Q: What does r2SCAN give for Mg4PdAu3 [R-3m]?
A: The mean Bader charge (Mg) is 1.61 e, the mean Bader charge (Pd) is -1.37 e and the mean Bader charge (Au) is -1.69 e.

Task: estimate the r2SCAN result for VPd4Ag [Pmmm].
Answer: mean spins with what they induce (V) 1.55 μB

Task: estimate the r2SCAN+rVV10 result for GaHg2Br [P2_1/m].
Answer: interband ε2 (3 eV) 14 and interband ε2 (5 eV) 5.0

Task: estimate the r2SCAN result for TcCdO4I [C2/m].
Answer: mean Bader charge (Cd) 1.24 e, mean Bader charge (Tc) 2.62 e, mean Bader charge (O) -0.87 e and mean Bader charge (I) -0.40 e